Relaxed structures from a DFT study of SiCl3N(CH3)2 adsorbed on Si/Ti-terminated Ti5Si3(0001)

They can include metastable forms and reference structures, such as a clean host or a free molecule. Learned potentials proposed many of the starting structures, and made any amorphous part.

A slab (C2Cl3H6NSi37Ti54, net moment 1.9 μB), relaxed in rev-vdW-DF2 with the first 48 atoms held:
103
Lattice="12.894 0 0 -6.447 11.1665 0 0 0 27.5" pbc="T T F"
Si 6.447 0.807 6
Si 2.525 1.458 6
Si 10.369 1.458 6
Ti 0 1.858 6
Ti 4.838 2.793 6
Ti 8.056 2.793 6
Si 0 4.529 6
Si 3.922 5.18 6
Si 8.972 5.18 6
Ti 6.447 5.58 6
Ti -1.609 6.515 6
Ti 1.609 6.515 6
Si 6.447 8.251 6
Si -2.525 8.902 6
Si 2.525 8.902 6
Ti 0 9.303 6
Ti -4.838 10.237 6
Ti 4.838 10.237 6
Ti 4.298 0 7.276
Ti 8.596 0 7.276
Ti -2.149 3.722 7.276
Ti 2.149 3.722 7.276
Ti -4.298 7.444 7.276
Ti 4.298 7.444 7.276
Ti 1.609 0.929 8.552
Ti 11.285 0.929 8.552
Ti 6.447 1.864 8.552
Si 3.922 2.264 8.552
Si 8.972 2.264 8.552
Si 0 2.915 8.552
Ti 4.838 4.651 8.552
Ti 8.056 4.651 8.552
Ti 0 5.586 8.552
Si -2.525 5.987 8.552
Si 2.525 5.987 8.552
Si 6.447 6.637 8.552
Ti -1.609 8.373 8.552
Ti 1.609 8.373 8.552
Ti 6.447 9.308 8.552
Si -3.922 9.709 8.552
Si 3.922 9.709 8.552
Si 0 10.36 8.552
Ti 4.298 0 9.829
Ti 8.596 0 9.829
Ti -2.149 3.722 9.829
Ti 2.149 3.722 9.829
Ti -4.298 7.444 9.829
Ti 4.298 7.444 9.829
Ti -4.869 10.256 11.048
Ti 4.869 10.256 11.05
Si 6.447 0.779 11.08
Si 2.553 1.474 11.116
Si 10.34 1.474 11.115
Ti 0 1.821 11.051
Ti 4.866 2.809 11.084
Ti 8.027 2.81 11.083
Si 0 4.483 11.109
Si 3.897 5.194 11.081
Si 8.996 5.193 11.08
Ti 6.447 5.547 11.083
Ti -1.583 6.53 11.088
Ti 1.583 6.53 11.086
Si 6.447 8.219 11.118
Si -2.565 8.926 11.11
Si 2.565 8.925 11.11
Ti 0 9.273 11.088
Ti 4.324 0.022 12.534
Ti 8.571 0.02 12.535
Ti 2.178 3.731 12.535
Ti 10.716 3.733 12.535
Ti 4.304 7.413 12.534
Ti 8.591 7.411 12.534
Ti 1.605 0.924 13.529
Ti 11.291 0.924 13.524
Ti 6.448 1.843 13.466
Ti 4.82 4.663 13.468
Ti 8.075 4.662 13.466
Ti 0.001 5.582 13.471
Ti -1.611 8.374 13.471
Ti 1.611 8.373 13.47
Ti 6.448 9.317 13.535
Si 0 2.911 13.576
Si -3.921 9.708 13.568
Si 3.923 9.709 13.572
Si 3.961 2.286 13.687
Si 8.936 2.285 13.685
Si -2.486 6.008 13.701
Si 2.488 6.007 13.699
Si 6.447 6.594 13.685
Si 0.001 10.316 13.703
Cl 1.691 0.972 16.219
Cl 11.192 0.98 16.229
Cl 6.451 9.239 16.184
Si -0.009 0.024 16.928
N 0.001 0.055 18.618
H -4.349 10.923 18.718
H 10.802 0.293 18.843
C -5.237 10.865 19.36
C 5.233 11.165 19.428
H -5.307 9.841 19.767
H 5.065 10.148 19.826
H 1.348 0.399 20.2
H 11.775 0.692 20.28

A slab (C2Cl3H6NSi37Ti54, net moment 1.4 μB), relaxed in rev-vdW-DF2 with the first 48 atoms held:
103
Lattice="12.894 0 0 -6.447 11.1665 0 0 0 27.5" pbc="T T F"
Si 6.447 0.807 6
Si 2.525 1.458 6
Si 10.369 1.458 6
Ti 0 1.858 6
Ti 4.838 2.793 6
Ti 8.056 2.793 6
Si 0 4.529 6
Si 3.922 5.18 6
Si 8.972 5.18 6
Ti 6.447 5.58 6
Ti -1.609 6.515 6
Ti 1.609 6.515 6
Si 6.447 8.251 6
Si -2.525 8.902 6
Si 2.525 8.902 6
Ti 0 9.303 6
Ti -4.838 10.237 6
Ti 4.838 10.237 6
Ti 4.298 0 7.276
Ti 8.596 0 7.276
Ti -2.149 3.722 7.276
Ti 2.149 3.722 7.276
Ti -4.298 7.444 7.276
Ti 4.298 7.444 7.276
Ti 1.609 0.929 8.552
Ti 11.285 0.929 8.552
Ti 6.447 1.864 8.552
Si 3.922 2.264 8.552
Si 8.972 2.264 8.552
Si 0 2.915 8.552
Ti 4.838 4.651 8.552
Ti 8.056 4.651 8.552
Ti 0 5.586 8.552
Si -2.525 5.987 8.552
Si 2.525 5.987 8.552
Si 6.447 6.637 8.552
Ti -1.609 8.373 8.552
Ti 1.609 8.373 8.552
Ti 6.447 9.308 8.552
Si -3.922 9.709 8.552
Si 3.922 9.709 8.552
Si 0 10.36 8.552
Ti 4.298 0 9.829
Ti 8.596 0 9.829
Ti -2.149 3.722 9.829
Ti 2.149 3.722 9.829
Ti -4.298 7.444 9.829
Ti 4.298 7.444 9.829
Ti -1.575 6.537 11.017
Ti 4.889 10.269 11.025
Si 6.449 0.765 11.115
Si 2.557 1.476 11.08
Si 10.351 1.468 11.064
Ti 0.006 1.822 11.063
Ti 4.87 2.815 11.09
Ti 8.035 2.811 11.09
Si 0 4.496 11.144
Si 3.881 5.206 11.117
Si 9.022 5.207 11.122
Ti 6.45 5.554 11.094
Ti 1.58 6.533 11.055
Si 6.448 8.235 11.062
Ti -0.001 9.273 11.07
Ti -4.87 10.266 11.05
Si -2.557 8.922 11.156
Si 2.553 8.919 11.187
Ti 4.286 0.026 12.537
Ti 8.633 0.037 12.528
Ti 2.154 3.692 12.535
Ti 10.74 3.663 12.521
Ti 4.357 7.46 12.524
Ti 8.535 7.461 12.519
Ti 11.285 0.918 13.438
Ti 6.445 9.322 13.436
Ti 1.641 0.943 13.465
Ti 6.452 1.856 13.491
Ti 8.049 4.647 13.47
Ti 4.831 4.664 13.486
Si -2.531 5.978 13.468
Si 0.002 2.861 13.636
Si 2.521 5.992 13.564
Ti -1.616 8.373 13.636
Si -3.96 9.737 13.61
Si 3.988 9.745 13.622
Si 0.002 10.357 13.6
Si 3.966 2.293 13.706
Si 8.936 2.287 13.725
Ti -0.011 5.557 13.665
Si 6.448 6.595 13.737
Ti 1.646 8.396 13.789
Si -0.151 7.301 15.733
Cl 2.651 8.903 15.819
N -0.246 5.472 15.879
H -2.368 5.34 16.065
Cl -2.197 8.154 16.053
H -1.487 3.812 16.309
H 0.992 3.809 16.319
H 1.859 5.367 16.262
C -1.464 4.897 16.499
C 0.93 4.877 16.579
H -1.455 5.081 17.587
H 0.819 4.989 17.668
Cl 0.43 7.797 17.697

A slab (C2Cl3H6NSi37Ti54, net moment 1.4 μB), relaxed in rev-vdW-DF2 with the first 48 atoms held:
103
Lattice="12.894 0 0 -6.447 11.1665 0 0 0 27.5" pbc="T T F"
Si 6.447 0.807 6
Si 2.525 1.458 6
Si 10.369 1.458 6
Ti 0 1.858 6
Ti 4.838 2.793 6
Ti 8.056 2.793 6
Si 0 4.529 6
Si 3.922 5.18 6
Si 8.972 5.18 6
Ti 6.447 5.58 6
Ti -1.609 6.515 6
Ti 1.609 6.515 6
Si 6.447 8.251 6
Si -2.525 8.902 6
Si 2.525 8.902 6
Ti 0 9.303 6
Ti -4.838 10.237 6
Ti 4.838 10.237 6
Ti 4.298 0 7.276
Ti 8.596 0 7.276
Ti -2.149 3.722 7.276
Ti 2.149 3.722 7.276
Ti -4.298 7.444 7.276
Ti 4.298 7.444 7.276
Ti 1.609 0.929 8.552
Ti 11.285 0.929 8.552
Ti 6.447 1.864 8.552
Si 3.922 2.264 8.552
Si 8.972 2.264 8.552
Si 0 2.915 8.552
Ti 4.838 4.651 8.552
Ti 8.056 4.651 8.552
Ti 0 5.586 8.552
Si -2.525 5.987 8.552
Si 2.525 5.987 8.552
Si 6.447 6.637 8.552
Ti -1.609 8.373 8.552
Ti 1.609 8.373 8.552
Ti 6.447 9.308 8.552
Si -3.922 9.709 8.552
Si 3.922 9.709 8.552
Si 0 10.36 8.552
Ti 4.298 0 9.829
Ti 8.596 0 9.829
Ti -2.149 3.722 9.829
Ti 2.149 3.722 9.829
Ti -4.298 7.444 9.829
Ti 4.298 7.444 9.829
Ti 0.001 9.261 11.047
Si 6.447 0.756 11.115
Si 2.551 1.475 11.083
Si 10.349 1.471 11.072
Ti 0.003 1.823 11.072
Ti 4.867 2.805 11.088
Ti 8.031 2.806 11.089
Si 0.001 4.493 11.105
Si 3.891 5.198 11.095
Si 9.011 5.202 11.107
Ti 6.45 5.549 11.087
Ti -1.578 6.53 11.05
Ti 1.58 6.529 11.078
Si 6.446 8.22 11.086
Si -2.552 8.917 11.121
Si 2.555 8.918 11.129
Ti -4.865 10.253 11.087
Ti 4.871 10.254 11.073
Ti 4.262 0.013 12.535
Ti 8.634 0.025 12.526
Ti 2.153 3.716 12.536
Ti 10.742 3.688 12.529
Ti 4.308 7.445 12.54
Ti 8.574 7.465 12.537
Ti 1.63 0.936 13.466
Ti 11.275 0.939 13.457
Ti 6.448 1.865 13.473
Ti 4.822 4.662 13.471
Ti 8.057 4.651 13.468
Ti -0.01 5.576 13.494
Ti -1.584 8.367 13.539
Ti 6.455 9.28 13.471
Si 0 10.372 13.546
Si 0.004 2.868 13.649
Si -2.523 5.989 13.568
Si 2.491 6.008 13.649
Ti 1.631 8.408 13.569
Si 3.958 2.291 13.698
Si 8.935 2.289 13.711
Si 6.446 6.594 13.695
Si -3.952 9.726 13.691
Si 3.975 9.733 13.653
H 0.477 4.858 15.639
H -1.126 5.671 15.985
Cl 1.782 8.921 16.19
Cl -1.578 8.386 16.299
C -0.209 5.259 16.431
H -0.495 4.381 17.035
H 2.442 5.449 17.003
N 0.486 6.244 17.236
Si 0.239 7.911 17.182
C 1.743 5.746 17.805
H 1.538 4.872 18.443
H 2.225 6.515 18.424
Cl 0.249 8.739 19.054

A slab (C2Cl3H6NSi37Ti54, net moment 1.5 μB), relaxed in rev-vdW-DF2 with the first 48 atoms held:
103
Lattice="12.894 0 0 -6.447 11.1665 0 0 0 27.5" pbc="T T F"
Si 6.447 0.807 6
Si 2.525 1.458 6
Si 10.369 1.458 6
Ti 0 1.858 6
Ti 4.838 2.793 6
Ti 8.056 2.793 6
Si 0 4.529 6
Si 3.922 5.18 6
Si 8.972 5.18 6
Ti 6.447 5.58 6
Ti -1.609 6.515 6
Ti 1.609 6.515 6
Si 6.447 8.251 6
Si -2.525 8.902 6
Si 2.525 8.902 6
Ti 0 9.303 6
Ti -4.838 10.237 6
Ti 4.838 10.237 6
Ti 4.298 0 7.276
Ti 8.596 0 7.276
Ti -2.149 3.722 7.276
Ti 2.149 3.722 7.276
Ti -4.298 7.444 7.276
Ti 4.298 7.444 7.276
Ti 1.609 0.929 8.552
Ti 11.285 0.929 8.552
Ti 6.447 1.864 8.552
Si 3.922 2.264 8.552
Si 8.972 2.264 8.552
Si 0 2.915 8.552
Ti 4.838 4.651 8.552
Ti 8.056 4.651 8.552
Ti 0 5.586 8.552
Si -2.525 5.987 8.552
Si 2.525 5.987 8.552
Si 6.447 6.637 8.552
Ti -1.609 8.373 8.552
Ti 1.609 8.373 8.552
Ti 6.447 9.308 8.552
Si -3.922 9.709 8.552
Si 3.922 9.709 8.552
Si 0 10.36 8.552
Ti 4.298 0 9.829
Ti 8.596 0 9.829
Ti -2.149 3.722 9.829
Ti 2.149 3.722 9.829
Ti -4.298 7.444 9.829
Ti 4.298 7.444 9.829
Si 6.445 0.774 11.085
Si 2.556 1.475 11.079
Si 10.341 1.474 11.125
Ti 0.003 1.825 11.059
Ti 4.864 2.809 11.083
Ti 8.025 2.808 11.082
Si -0.002 4.486 11.104
Si 3.892 5.195 11.085
Si 8.996 5.194 11.086
Ti 6.444 5.547 11.084
Ti -1.584 6.53 11.088
Ti 1.58 6.53 11.077
Si 6.447 8.22 11.124
Si -2.564 8.922 11.104
Si 2.564 8.924 11.101
Ti -0.002 9.27 11.079
Ti -4.866 10.257 11.058
Ti 4.873 10.258 11.067
Ti 4.302 0.019 12.534
Ti 8.578 0.014 12.535
Ti 2.166 3.714 12.534
Ti 10.721 3.729 12.54
Ti 4.303 7.423 12.535
Ti 8.588 7.42 12.54
Ti 1.588 0.917 13.429
Ti 1.592 8.363 13.448
Ti 6.438 1.845 13.463
Ti 4.817 4.653 13.463
Ti 8.075 4.662 13.471
Ti -0.003 5.577 13.471
Ti -1.619 8.375 13.472
Ti 11.264 0.927 13.564
Si -0.002 2.899 13.607
Ti 6.435 9.292 13.565
Si -3.937 9.715 13.605
Si 3.92 9.708 13.604
Si 3.951 2.281 13.691
Si 8.923 2.286 13.679
Si -2.491 6.007 13.696
Si 2.485 5.999 13.672
Si 6.441 6.584 13.682
Si -0.009 10.318 13.675
Cl 11.336 1.063 16.246
H 2.871 7.68 16.195
Cl 6.584 9.288 16.245
H 1.629 9.832 16.214
H 4.478 7.592 16.94
H 8.814 0.093 16.966
C 3.484 8.049 17.038
N 3.564 9.507 16.99
C 2.264 10.17 17.055
Si 5.014 10.342 17.122
H 3.025 7.71 17.983
H 1.749 9.934 18.003
Cl 5.661 10.715 19.037

A slab (C2Cl3H6NSi37Ti54, net moment 2.1 μB), relaxed in rev-vdW-DF2 with the first 48 atoms held:
103
Lattice="12.894 0 0 -6.447 11.1665 0 0 0 27.5" pbc="T T F"
Si 6.447 0.807 6
Si 2.525 1.458 6
Si 10.369 1.458 6
Ti 0 1.858 6
Ti 4.838 2.793 6
Ti 8.056 2.793 6
Si 0 4.529 6
Si 3.922 5.18 6
Si 8.972 5.18 6
Ti 6.447 5.58 6
Ti -1.609 6.515 6
Ti 1.609 6.515 6
Si 6.447 8.251 6
Si -2.525 8.902 6
Si 2.525 8.902 6
Ti 0 9.303 6
Ti -4.838 10.237 6
Ti 4.838 10.237 6
Ti 4.298 0 7.276
Ti 8.596 0 7.276
Ti -2.149 3.722 7.276
Ti 2.149 3.722 7.276
Ti -4.298 7.444 7.276
Ti 4.298 7.444 7.276
Ti 1.609 0.929 8.552
Ti 11.285 0.929 8.552
Ti 6.447 1.864 8.552
Si 3.922 2.264 8.552
Si 8.972 2.264 8.552
Si 0 2.915 8.552
Ti 4.838 4.651 8.552
Ti 8.056 4.651 8.552
Ti 0 5.586 8.552
Si -2.525 5.987 8.552
Si 2.525 5.987 8.552
Si 6.447 6.637 8.552
Ti -1.609 8.373 8.552
Ti 1.609 8.373 8.552
Ti 6.447 9.308 8.552
Si -3.922 9.709 8.552
Si 3.922 9.709 8.552
Si 0 10.36 8.552
Ti 4.298 0 9.829
Ti 8.596 0 9.829
Ti -2.149 3.722 9.829
Ti 2.149 3.722 9.829
Ti -4.298 7.444 9.829
Ti 4.298 7.444 9.829
Ti 4.881 2.819 11.044
Ti 4.867 10.255 11.021
Si 6.448 0.784 11.069
Si 10.341 1.476 11.1
Ti 0 1.818 11.077
Ti 8.032 2.816 11.081
Si 0.002 4.489 11.099
Si 3.901 5.194 11.072
Si 9.009 5.2 11.096
Ti 6.455 5.548 11.085
Ti -1.575 6.535 11.088
Ti 1.589 6.532 11.085
Si 6.449 8.219 11.094
Si -2.56 8.924 11.1
Si 2.569 8.928 11.127
Ti 0.005 9.278 11.085
Ti -4.873 10.261 11.081
Si 2.559 1.478 11.174
Ti 4.329 0.001 12.529
Ti 8.553 0.044 12.527
Ti -2.145 3.72 12.544
Ti 2.163 3.747 12.53
Ti 4.317 7.388 12.528
Ti 8.596 7.442 12.541
Ti 6.481 1.868 13.441
Ti 4.852 4.681 13.448
Ti 11.3 0.9 13.477
Ti 8.087 4.666 13.477
Ti 0.009 5.578 13.472
Ti 1.563 8.347 13.463
Ti -1.602 8.38 13.467
Ti 6.424 9.321 13.475
Si 3.858 9.676 13.471
Si 4.007 2.317 13.577
Si 0.016 2.876 13.622
Si -3.941 9.727 13.624
Ti 1.767 0.996 13.732
Si 8.969 2.287 13.689
Si -2.484 6.009 13.683
Si 2.498 6.007 13.709
Si 6.467 6.618 13.695
Si 0.003 10.327 13.712
Cl 5.836 10.689 15.572
H 2.344 3.217 16.022
H -2.512 11.103 16.095
N 2.144 1.117 16.169
H 4.177 1.695 16.19
H 0.711 2.684 16.487
C 3.57 0.858 16.563
C 1.782 2.497 16.634
Si -5.355 11.048 16.852
Cl -4.462 9.249 17.171
H 3.67 0.803 17.662
H 2.038 2.625 17.699
Cl 0.27 0.496 18.633
